First-principles data

We ran DD-PBE0 on HSE06 geometries on Mo_Ti in rutile (TiO2) (charge -1, spin 3/2, about D2h symmetry, nucleus: O with 2 Ti at 1.90 to 1.92 Å and 1 Mo at 2.06 Å, 2.06 Å from the atom with the most spin, mean of 4 alike) and found that its ¹⁷O isotropic hyperfine coupling constant is 2.20 MHz, its axial component of the ¹⁷O hyperfine tensor, (A∥ − A_iso)/2 is 1.18 MHz, its ¹⁷O C_Q is 1.71 MHz and its spin-up minus spin-down electron count in the atom's Voronoi cell is 0.060 electrons.
When an O atom (bonded to 1 In and 3 Zn; 3.16 Å from the defect) at an O vacancy (charge +2; the missing O was bonded to 1 In and 3 Zn; nearest metals Zn at 2.5 Å, In at 2.8 Å, Zn at 2.9 Å, Zn at 3.0 Å and Zn at 3.1 Å) in amorphous In-Zn oxide (In:Zn = 1:2) is calculated with HSE06 on r2SCAN geometries (remark: such values missed their lab check; a learned potential made the glass), the ¹⁷O C_Q is 2.09 MHz.
When F on O's site next to Y on Hf's site in HfO2 in Pca21 (in its lowest form at each charge) is calculated with DD-r2SCAN (remark: not checked against measurements), the algebraically smallest eigenvalue of P_ij, the elastic dipole tensor, in the 0 charge state (positive if the crystal expands) is 6.8 eV, the median of the three elastic dipole tensor eigenvalues for the defect with charge 0 (positive when the crystal tends to expand) is 9.0 eV and the elastic dipole tensor, max. principal value (q = 0, > 0 for expansion) is 13.2 eV.
When a surface Pt atom (bonded to 9 Pt, and to 2 C of the adsorbate; 0.1 Å above the adsorbate-free surface's top heavy atom; one of 2 alike) beside intact adsorbed aniline on bare Pt(111) (coverage 0.94 per nm²) is calculated with r2SCAN ΔSCF on r2SCAN+rVV10 geometries (remark: its lab check passed, but had no case like this), the Pt 4f7/2 BE (vs. E_F, one-point calibration to experiment) is 71.54 eV, the platinum 4f7/2 core-electron binding energy shift (ΔCEBE) from the same level in the substrate is 0.48 eV, the Pt 4f7/2 BE shift from the substrate line (initial-state part only) is 0.18 eV and the ΔBE_final(Pt 4f7/2) vs. substrate peak is 0.30 eV.
We ran optB88-vdW on rev-vdW-DF2 geometries on an ordered monolayer of the thiol C8H18S (R-SH → RS* + ½ H2, R = octyl) on clean copper (110) surface (grafting density 3.72 molecules/nm², 1 per simulation cell) (remark: this kind of calculation missed its lab check; without the metal adatoms that real thiolates bind; such changes were mostly too negative; noisy by about 0.05 eV; a thicker slab binds a little more weakly) and found that its WF shift vs. uncoated substrate is -0.61 eV.
We ran r2SCAN+rVV10 on rescaled rev-vdW-DF2 geometries on O migration toward the Al-terminated (110) face of Al3Ta from below (1.4 × 10¹⁴ O atoms/cm², migration from the most favorable site 2.15–5 Å deep to the most favorable one no deeper than 2.15 Å) (remark: not checked against measurements; not the effective barrier, as the route passes a lower minimum that would trap the atom) and found that its transition-state energy relative to the initial state, excluding zero-point energy is 0.58 eV.
When Si-N cleavage by F⁻(aq) + NH4⁺(aq) in Si(NH2)(OH)2-N(SiH3)2 (SiN cluster model) (3 additional explicit water molecules, 1 M preassociated etchant, associative pathway) is calculated with ωB97M-V/SMD//B3LYP-D4 (remark: this method missed its lab check), the ΔE_elec of the adduct intermediate Int3 vs. separated reactants is -53.7 kJ mol⁻¹, the ΔE_elec of TS4 (Si–N cleavage) vs. separated reactants is -46.7 kJ mol⁻¹ and the product complex (PC) electronic energy relative to infinitely separated reactants is -109.0 kJ mol⁻¹.
We ran HSE06 ΔSCF on r2SCAN+rVV10 geometries on a C atom (in C5MoO5; bonded to O and Mo; one of 5 alike) of reacted Mo(CO)6 (split into C5MoO5 (on Ge and Si) and CO (on Si)) on clean p(2×2)-reconstructed Si0.5Ge0.5(100) surface with asymmetric dimers (adsorbed at an areal density of 0.82/nm²) (remark: not checked against measurements; one random arrangement of the alloy; other products may be lower; less sure, as electrons probably drifted into a level that the hole pulls down) and found that its C 1s binding energy shift referenced to the C bonded to O and Mo in gas-phase hexacarbonylmolybdenum is -1.81 eV.
When the Al_Si–O_i pair in 4H-SiC (most stable geometry for each charge state) is calculated with DFT-HSE06 (remark: not checked against measurements), the relaxation volume in charge state -1 with the Fermi level at the valence band maximum is 13.7 Å³, the relaxation volume at charge -1, Fermi level at the bottom of the conduction band is 13.4 Å³, the change in formation energy per unit tensile biaxial strain in the (001) plane for charge state -1 with the Fermi level at the valence band maximum is -439 meV/%, the minimum ∂E_form/∂ε over orientations, uniaxial tension along [100] with lateral relaxation, charge state -1, Fermi level at E_v is -243 meV/% and the max. dE_f/dε over orientations (uniaxial stress ∥ [100], tensile ε > 0, q = -1, E_F = E_VBM) is -35 meV/%.
When a free-standing (10-10) nanofilm (thickness 3.05 nm) of TaN in P-6m2 (thickness: 24 atomic layers, surfaces: nonequivalent, top termination: Ta) is calculated with PBEsol + non-self-consistent spin-orbit coupling on rescaled r2SCAN geometries, the electronic density of states at the Fermi energy, N(E_F) is 0.160 states/(eV atom).
When a Ga atom (bonded to 4 O; 3.39 Å from the defect) at an O vacancy with one H 3.7 Å away (charge -1; as H on metal; the missing O was bonded to 1 In, 1 Ga and 2 Zn; the metals nearest to the vacant site are Ga at 1.2 Å, Ga at 1.7 Å, Ga at 2.8 Å, Zn at 3.0 Å and In at 3.3 Å) in melt-quenched amorphous InGaZnO4 (quench rate 3 K/ps) is calculated with DFT-r2SCAN (remark: not checked against measurements; a learned potential made the glass; it may ionize in a larger cell; metals trap two of the electrons, and in HSE06 such forms are almost never as stable as charge +1; without the cell's charged background, about 0.2 eV higher per unit of positive charge; with the core hole its sign may differ), the initial-state Ga 1s core-level binding energy shift relative to the Ga average in the defect-free film is -0.26 eV and the ΔE_B(Ga 1s, initial state) with respect to the same site in the defect-free cell is 0.07 eV.
We ran RPBE on rescaled rev-vdW-DF2 geometries on Si in place of one Ti atom 5.1 Å below the Si/Ti-terminated TiSi(210) surface (axes b < c < a) (remark: the same calculation in rev-vdW-DF2 missed its lab check on pure metals) and found that its E_sub (Si replacing Ti, solid Si and Ti as references) is 3.81 eV.
When Rh_Mg in MgO in Fm-3m (spin state with total moment 1 μB for defect charge +2 and 0 μB for defect charge +1) is calculated with HISS (remark: the carrier changes its orbital on the way; such barriers missed their lab check, and real ones can be far lower), the non-radiative hole-capture barrier by Marcus theory, starting from charge state +1 is 0.00 eV.
We ran r2SCAN molecular dynamics on the recoil ejection of Cl from the surface of initially clean TiN(100) in which N is replaced by 3 Cl, 2.8 per square nanometre (5.088 eV Cl recoil perpendicular to and away from the surface, site 1.02 Å below the outermost atom, 3 Cl–Ti surface bonds, cell area 0.71 nm², 0 K, one run) (remark: the fragment may still share charge with the slab where its flight was stopped) and found that its perpendicular kinetic energy E_⊥ of Cl at 9.98 fs is 4.54 eV, its perpendicular kinetic energy E_⊥ of Cl at 21.4 fs is 3.51 eV, its perpendicular kinetic energy E_⊥ of Cl at 34.53 fs is 2.56 eV, its perpendicular kinetic energy E_⊥ of Cl at 47.16 fs is 1.94 eV, its perpendicular kinetic energy E_⊥ of Cl at 63.93 fs is 1.43 eV and its perpendicular kinetic energy E_⊥ of Cl at 83.58 fs is 1.13 eV.
When an In atom (bonded to 6 O; 2.57 Å from the defect) at interstitial H (charge +1; as a hydroxyl; nearest metals In at 2.3 Å, In at 2.6 Å, In at 2.7 Å, In at 2.7 Å and Ga at 3.0 Å) in amorphous In-Ga-O with In:Ga = 2:1 is calculated with HSE06 on r2SCAN geometries (remark: such values missed their lab check, which had only other elements; a learned potential made the glass), the quadrupole coupling constant C_Q of ¹¹⁵In is 235 MHz.
When the band of the symmetric W-F stretch of F bonded to Ru and W (one mode per cell) at the reacting site before the step WF5* → WF4* + F* (earlier: WF6 dissociates at its bond to F) on bare Ru(0001) (1.0 nm² cell) is calculated with rev-vdW-DF2 (remark: not checked against measurements), the infrared band strength per cell for out-of-plane polarisation is 4.9 km/mol.
When the transition state in the aqueous cleavage of the Ge-H bond of Ge(GeH3)(SiH3)2-H (a cluster model of SiGe) by F⁻ (3 further explicit waters, etchant at 1 mol/L, direct path with no adduct; at this point: Ge-F forms, Ge-H breaks and H transfer) is calculated with B3LYP-D4/C-PCM, the Ge–H(leaving group) distance is 2.314 Å, the imaginary frequency magnitude is 195 cm^-1, the length of the forming Ge–F bond is 1.895 Å and the ∠(incoming group···central atom–leaving group) is 174 deg.
We ran DFT-r2SCAN on O trapped at a vacancy of Ti in RuTi in Pm-3m (remark: not checked against measurements) and found that its log₁₀(N_vac/N_host) for a trapped O fraction of 0.5 at T = 100 °C is -17.7, its log₁₀(N_vac/N_host) for a trapped O fraction of 0.5 at T = 400 °C is -10.2 and its log₁₀(N_vac/N_host) for a trapped O fraction of 0.5 at T = 800 °C is -6.8.
We ran r2SCAN+rVV10 on one NH3 molecule in hydrogenated silicon-rich silicon nitride (SRN, a-SiN:H, H atomic fraction 13%) represented by Si52N56H16 (lowest-energy solute site in one amorphous cell, centred 2.3 Å from the nearest atom of the solute-free host, minimum solute–host separation r(H–H) = 1.85 Å) (remark: not checked against measurements; the glass is a bond-switching model; for the intact gas, which may also react with the glass) and found that its dissolution energy (referenced to the free gas, negative if favorable) is -0.59 eV and its ZPE correction to the solution energy is 0.17 eV.
When the abstraction reaction Ta(CH3O)5 + F → Ta(CH3O)4(HCHO) + HF in the gas phase is calculated with PW6B95-D3(BJ)//ωB97X-D3(BJ) (remark: the same calculation in ωB97M-V missed its lab check on activation energies; the saddle lies below the separated products), the enthalpy of the doublet transition state relative to the separated reactants at 298 K is -197.7 kJ mol⁻¹.
We ran r2SCAN on r2SCAN+rVV10 geometries on an O atom (in ClMoO2; bonded to Mo, and to Y of the surface) of reacted MoO2Cl2 (split into ClMoO2 (on O and Y) and Cl (on Y)) on fluorinated (111) face of bixbyite-structured Y2O3 carrying 3.1 bridging fluorine atoms per square nanometer (adsorbed at an areal density of 0.52/nm²) (remark: other products may be lower) and found that its atoms-in-molecules (AIM) charge on O in the ground state is -0.90 e.
When fluorinated α-Al2O3(0001), with 15.3 bridging F per nm², after adsorbing 2.9 HF per nm² (1.37 nm² cell) is calculated with HSE06//r2SCAN+rVV10 (remark: a rebuilt layer, which a real surface needn't reach), the E_VBM − E_vac for the upper half of the slab is -9.51 eV and the lowest unoccupied state in the upper half of the slab, referenced to the vacuum level is -1.64 eV.
When gaseous SbHF2 (name: difluorohydridoantimony) is calculated with binary-encounter-Bethe (BEB) theory on Hartree-Fock orbitals with an ωB97M-V threshold (remark: this method missed its lab check), the maximum total EI cross section is 5.77 Å².
When anatase TiO2 co-doped with 1 Zn substituting for Ti and 2 interstitial H per 16 formula units (space group P1, fully optimized lattice, most stable atomic arrangement found) is calculated with DFT-PBEsol (remark: not checked against measurements), the lowest optical phonon frequency at q = 0 (50-atom cell, no non-analytic correction) is 69 cm^-1 and the Gamma-point frequency of the top optical branch (50-atom cell, nonanalytic term omitted) is 3329 cm^-1.